## non-crystalline InGaZnO4 formed by cooling at 3 kelvin per picosecond, O atom (bonded to 1 In and 3 Zn; 3.65 Å from the defect) at an O vacancy (charge +2; the missing O was bonded to 1 In, 2 Ga and 1 Zn; nearest metals In at 2.2 Å, Zn at 2.4 Å, Ga at 2.5 Å, Ga at 2.8 Å and In at 3.1 Å)
HSE06 on r2SCAN geometries results
remark: such values missed their lab check; a learned potential made the glass
C_Q (e²qQ/h) of ¹⁷O: 1.60 MHz

## MgAl2O4 spinel, Mo(Mg) center
HSE06 hybrid DFT results
closest molybdenum–oxygen distance, charge state +4: 1.75 Å
magnitude of the Mo displacement from its lattice site for defect charge +4: 0.00 Å
closest molybdenum–oxygen distance, charge state +3: 1.82 Å
magnitude of the Mo displacement from its lattice site for defect charge +3: 0.01 Å
closest molybdenum–oxygen distance, charge state +2: 1.90 Å
magnitude of the Mo displacement from its lattice site for defect charge +2: 0.01 Å

## wurtzite GaN with Zn on 6.25% of the cation sites and W on 2.08% of the cation sites, stress-free, one quasi-random Ga44Zn3WN48 cell
r2SCAN+rVV10 results
remark: this method missed its lab check
ε_xx^∞ (x ⊥ c): 5.60
high-frequency relative permittivity ε_∞ along c: 5.82

## thermal-mode ALD of CoSi2, step 1 Co2(CO)8, step 2 SiH4, step 3 H2, on the Si-terminated CoSi2(111) growth surface, doses: 10 Pa for 2 s then 100 Pa for 10 s then 100 Pa for 10 s, with 5 s purges
a mean-field microkinetic model on rev-vdW-DF2 (worse than guessing on published processes) results
remark: this model missed its lab check; growth from the precursor alone may be false; the model has no sink for the precursor's carbon, so any that stays limits growth; self-limited growth, with solid SiC favoured
net GPC (Co, 300 °C): 0.77 atoms/nm²
net GPC (Si, 300 °C): 1.5 atoms/nm²

## a-In-Zn-O (cation ratio In:Zn = 1:1), O atom (neighbours Zn at 1.96 Å (which has 4 O), In at 2.12 Å (5 O), In at 2.13 Å (5 O), In at 2.23 Å (5 O); 3.53 Å from the defect) at an O vacancy (charge +2; the missing O was bonded to 4 In; nearest metals In at 1.8 Å, In at 2.3 Å, In at 2.7 Å, In at 2.7 Å and In at 3.4 Å), 1 eV broadening, energy scale calibrated to ZnO's measured peak
LAK with a full core hole on r2SCAN geometries results
remark: not checked against measurements; a learned potential made the glass; the structure isn't a minimum in HSE06; includes a lasting rearrangement of the glass
peak absorption cross section at the oxygen K edge (1st peak out of 2): 1.10 Mb
σ_abs at O K-edge peak 2 of 2: 0.84 Mb

## gaseous CH2(SiCl3)2, name: bis(trichlorosilyl)methane
r2SCAN-D4//ωB97X-D3(BJ) results
adiabatic IP: 10.29 eV

## one O2 molecule on free-standing pristine monolayer 1H-MoS2
RPBE-D3(0) on r2SCAN+rVV10 geometries results
remark: r2SCAN+rVV10 missed its lab check on the few such cases measured; the gas may also react with the sheet
energy of physisorption (negative if energetically favourable): -0.089 eV

## In adatom on freestanding 1H-MoS2 (monolayer) with one Mo atom substituted by Re, where it lands
r2SCAN+rVV10 results
remark: this method missed its lab check
magnitude of z relative to the sheet midplane: 3.78 Å

## hydroxylated wurtzite ZnO(0001) surface with a bridging OH density of 5.6 nm⁻², reaction O-H* + ZnEt2 → O-ZnEt* + C2H6 (first ligand exchange), 1.08 nm² cell
HSE06-D3(BJ)//r2SCAN+rVV10 results
remark: not checked against measurements; the polar slab has an unscreened field
E_ads before reaction (negative = bound): -1.42 eV
reaction energy from separated reactants to separated products, best site found: -1.52 eV
energy of the adsorbed products relative to the separated reactants, before desorption: -1.89 eV

## reaction MoOF4(g) + 7/4 chd(g) → Mo(s) + 5/3 C6H6(g) + 1/2 CO2(g) + 4 HF(g), chd: 1,3-cyclohexadiene
CCSD(T) with measured sublimation enthalpies results
reaction enthalpy ΔH at T = 298 K: -0.48 eV

## gas-phase dissociation MnMe(CO)3⁻ → MnMe(CO)2⁻ + CO
ωB97M-V//ωB97X-D3(BJ) results
remark: not checked against measurements; the double hybrid and the other functionals disagree; spin-contaminated
dissociation energy D_0: 0.89 eV

## α-Al2O3, (H(i) + Mg(Al)) complex, charge 0, C1 symmetry, atom: the defect's H, with 1 O and 1 Mg as neighbours
r2SCAN meta-GGA results
Einstein frequency along the stiffest axis (all other atoms fixed): 2994 cm⁻¹
second-highest vibrational wavenumber from the single-atom partial Hessian (all other atoms frozen): 1338 cm⁻¹
ν̃_E (softest axis, all other atoms fixed): 971 cm⁻¹